Compound & Space group & Case & Theory & Result & expt. \\
\hline
Mg2GeO4 & Fd-3m & Fe substituting for Mg, 1 in 16 & PBE0 & calculated width of the largest electronic gap close to EF 3.437 eV; calculated energy gap between occupied and unoccupied states 3.437 eV; net μ_spin per cell 4 μ_B; largest local magnetic moment (spin contribution) 3.588 μ_B & Mg2GeO4 (spinel, Fd-3m): optical gap 5.1 eV (film, spectroscopic ellipsometry) \\
NbGa5Se9 & No. 1 & closely spaced dopants & PBEsol0 & calculated width of the largest electronic gap close to EF 1.857 eV; calculated energy gap between occupied and unoccupied states 1.857 eV & - \\